First-principles data

crystal  system  functional  E(HOMO) at a distance of 0.25 Å [eV]  E(HOMO) at a distance of 0.3 Å [eV]  E(HOMO) at a distance of 0.35 Å [eV]  E(HOMO) at a distance of 0.4 Å [eV]  E(HOMO) at a distance of 0.45 Å [eV]  E(HOMO) at a distance of 0.5 Å [eV]
H–Nb pair (neutral atoms, isolated)  lowest electronic state identified  scalar-relativistic r2SCAN  -4.51  -4.41  -4.27  -4.54  -4.31  -4.13